Calculated properties

formula	system	theory	remark	shortest bond from adsorbate F to surface Hf [Å]	shortest bond from adsorbate O to surface Hf [Å]	shortest bond from adsorbate C to surface O [Å]	shortest O-H···O hydrogen bond length, from surface H to acceptor O [Å]	largest Δd(C-C) on adsorption [Å]	largest Δd(C-O) on adsorption [Å]
hexafluoroacetylacetone (enol) adsorbed on hydroxylated monoclinic HfO2(-111), with 2.3 terminal OH and 2.3 bridging OH per nm²	undissociated, 0.76 molecules/nm²	r²SCAN+rVV10	at best metastable, as a reacted form is lower in r2SCAN+rVV10; a bond of the surface opens	2.49	2.11	1.38	1.80	0.142	0.126